Simulation summary

rev-vdW-DF2 predicts that the sublimation 1/2 Al2(C8H15N2)2(Et)4(s) → AlC12H25N2(g) (C8H15N2 has SMILES CCC(C)N=C1CCC[N-]1) (molecular crystal, space group P21/c, Z = 2 in the primitive cell) (remark: this method missed its lab check on differences between like compounds; this functional's sublimation energies depend on the pseudopotentials) has a ΔH_sub(298 K) of 136.4 kJ mol⁻¹.
PBE0-D4//rev-vdW-DF2 gives solid C16H41N3Si3 (SMILES CC(C)N=C(N(C(C)C)[Si](C)(C)C)N([Si](C)(C)C)[Si](C)(C)C) (molecular crystal, space group P-1, Z = 2 in the primitive cell) (remark: the same calculation in rev-vdW-DF2 missed its lab check on differences between like compounds) a ΔH_sub(298 K) of 93.6 kJ mol⁻¹.